Computed values

formula & symmetry & system & method & remark & result \\
\hline
Bi$_{2}$TiO$_{5}$ & Cmc2$_{1}$ & - & r2SCAN+rVV10 with the gap of HSE06, with independent particles & - & k (film, λ = 633 nm) 0.00; film n at 633 nm 2.30 \\
Li$_{2}$HgO$_{2}$ & I4/mmm & - & HSE06 hybrid DFT & - & calculated smallest direct gap 2.34 eV; calculated band gap with SOC 2.25 eV; mass density 7.01 g cm⁻³; E$_{compound}$ − E$_{competing}$ phases 163 meV atom⁻¹ \\
CuCr2O4 & I41/amd & gap: own, wavelength: 193, period: 100, width: 30, height: 150 & r2SCAN+U, with independent particles & - & film n at 193 nm 2.38; k (film, λ = 193 nm) 1.32 \\
ordered MgTe$_{0.75}$Se$_{0.25}$ & Pmm2 & temperature: 300 & r2SCAN+rVV10 & - & κ$_{L}$ along c at room temperature (r2SCAN-BTE) 9.51 W/(m K) \\
Sc$_{2}$IrGa & P4/mmm & - & r2SCAN meta-GGA & - & calculated E$_{g}$ 0.0 eV \\
Hf$_{3}$N & R-3c & - & r2SCAN, from the optical spectrum & - & conduction-electron plasma energy 3.00 eV \\
Hf$_{5}$ZnSb$_{2}$ & I4/mcm & - & r2SCAN meta-GGA & - & shear modulus of elasticity 65 GPa; elastic modulus 167 GPa \\
ditantalum silicide & I4/mcm & element: Ta & r2SCAN, harmonic & - & 1D u$_{rms}$(Ta) at 298 K (r2SCAN) 0.054 angstrom \\
ScTaC & Pmmn & - & r2SCAN, intrinsic part, bands filled at 300 K & - & σ$_{SH}$ (r2SCAN, spin ∥ spin current) 179 ħ/e S/cm; intrinsic spin Hall conductivity calculated with r²SCAN -221 ħ/e S/cm \\
Ba$_{5}$In$_{4}$Te$_{4}$S$_{7}$ & Imm2 & - & r2SCAN+rVV10 & - & mass density 4.94 g cm⁻³; E$_{compound}$ − E$_{competing}$ phases 1 meV atom⁻¹; atomisation energy per atom 4.23 eV atom⁻¹ \\
Li2O & Fm-3m & - & HSE06 hybrid DFT & - & calculated smallest direct gap 7.10 eV \\
CaZrGeO$_{5}$ & P-1 & - & r2SCAN meta-GGA & - & high-frequency dielectric constant ε$_{∞}$ (r2SCAN) 3.64 \\
Y2S3 & C2/m & - & r2SCAN meta-GGA & - & a-axis lattice thermal conductivity at room temperature (r2SCAN, phonon BTE) 2.73 W/(m K); r2SCAN lattice thermal conductivity κ$_{L}$ in the b direction at room temperature from the phonon Boltzmann equation 5.33 W/(m K); κ$_{L}$ along c at room temperature (r2SCAN-BTE) 1.68 W/(m K); cutoff MFP giving half of the total lattice thermal conductivity at room temperature by the BTE with the r2SCAN meta-GGA 20.9 nm; Tr(κ$_{L}$)/3 of the isotopically pure material at room temperature (BTE, r2SCAN functional) 3.14 W/(m K); proportion of heat-carrying phonon scattering due to four-phonon interactions in an r2SCAN BTE calculation at room temperature 6.1 % \\
Fe$_{8}$Ir & R-3 & - & Meep, on r2SCAN & - & extinction ratio of the wire grid at 248 nm 22.7 dB; wire-grid transmission for the passed polarisation at 248 nm 48 % \\
defect chalcopyrite CdGa2Te4 & I-4 & temperature: 300 & HSE06 hybrid DFT & - & phonon thermal conductivity in the direction of highest conductivity at room temperature from HSE06 Boltzmann transport calculations 4.11 W/(m K); average lattice thermal conductivity without isotope scattering at room temperature from the Boltzmann transport equation using HSE06 3.65 W/(m K); four-phonon scattering fraction for heat-carrying phonons at room temperature (BTE, HSE06) 10.1 %; Λ at κ$_{cum}$/κ$_{L}$ = 0.5 (HSE06 phonon BTE, 300 K) 95.2 nm; κ$_{L}$ along a at room temperature (HSE06, BTE) 3.33 W/(m K); HSE06 phonon thermal conductivity in the b direction at room temperature from Boltzmann transport theory 3.33 W/(m K) \\
NiIrB & P21/m & - & r2SCAN meta-GGA & - & shear modulus of elasticity 95 GPa; elastic modulus 254 GPa \\
magnesium thiogallate & R-3m & temperature: 300, carriers: electrons, doping: 19 & strained cells' stresses (r2SCAN+rVV10) & - & longitudinal modulus C$_{L}$ as entered in AMSET 76 GPa \\
Sc$_{2}$ZrO$_{5}$ & Cmcm & (100) surface & r2SCAN meta-GGA & - & specific surface energy 1.1 J m-2 \\
Ho$_{3}$Co$_{2}$Al$_{5}$ & P4/mbm & (310) surface & r2SCAN meta-GGA & - & specific surface energy 1.6 J m-2 \\
Ge(TeO$_{3}$)$_{2}$ & P2$_{1}$/c & - & r2SCAN meta-GGA & - & high-frequency dielectric constant ε$_{∞}$ (r2SCAN) 3.58 \\
Y$_{6}$Ag$_{2}$In & Immm & - & r2SCAN meta-GGA & - & ξ$_{0}$ (clean limit) 214 nm; defect-free London length λ$_{L}$ with the r2SCAN functional 160 nm; twice the first moment of the Eliashberg function α²F(ω) in r2SCAN 63 meV²; r2SCAN logarithmically averaged phonon energy ħω_log 8.9 meV \\
Tl$_{2}$BiSbTe$_{4}$ & P2/m & - & r2SCAN+rVV10 & - & lattice thermal conductivity along the most conductive direction at room temperature (BTE, r2SCAN) 1.16 W/(m K) \\
MgNiF6 & R-3 & - & r2SCAN+U+rVV10 & - & volume per atom 11 Å3/atom \\
lithium nickel oxide & C2/m & - & r2SCAN+U & the magnetic order is undecided & net magnetization 0.0 μ_B/atom \\